Simulation summary

BaSnTi2O6 [I4mm] / PBE / hole mass (harmonic mean over directions) 1.242 m_e
lithium carbonate [C2/m] / PBE (remark: doubtful) / hole mass (harmonic mean over directions) 2.551 m_e
ordered Si0.5Ge0.5O2 [P21/c] / PBEsol / hole mass (harmonic mean over directions) 1.242 m_e
ordered Sn0.2Ge0.8Te [Cm], ε_biax = -1.2% in the (001) plane / PBE / hole mass (harmonic mean over directions) 0.158 m_e / energy relative to the unstrained cell 2.152 meV/atom / mean in-plane stress, positive in tension -0.967 GPa
KMgYN2 [P-4m2] / TPSS / hole mass (harmonic mean over directions) 2.411 m_e / shear modulus (Hill average) 16.86 GPa / Young's modulus (Hill average) 44.14 GPa / elastic constant C11 97.95 GPa / elastic constant C12 57.66 GPa
ordered W0.5Mo0.5S2, 2D sheet, in-plane uniaxial ε = -0.75%, ⊥ shortest lattice translation / PBEsol / hole mass (harmonic mean over directions) 0.493 m_e / energy relative to the unstrained cell 0.779 meV/atom / uniaxial stress, positive in tension -1.079 N/m
ordered Hf0.5Zr0.5Se2, 2D sheet, under an in-plane biaxial strain of +2% / rSCAN / hole mass (harmonic mean over directions) 0.199 m_e
ordered W0.75Mo0.25Se2 [Pmm2], uniaxial [010] strain of +2.4% / PBE+D3(BJ) / hole mass (harmonic mean over directions) 0.967 m_e / energy relative to the unstrained cell 2.016 meV/atom / uniaxial stress, positive in tension 1.263 GPa